Calculated properties

Compound & Space group & Functional & Remark & Result \\
\hline
GeTi & Pm3̄m, #221 & BLYP & doubtful: the cell is unstable against strain in DFT & c11 -43.19 GPa; c12 169.0 GPa; c44 -136.0 GPa \\
La₂ScLuO₆ & P3m1, #156 & SevenNet-0 (machine-learned potential) & - & c11 151.3 GPa; c12 160.9 GPa; c13 63.46 GPa; c33 121.4 GPa; c44 41.58 GPa \\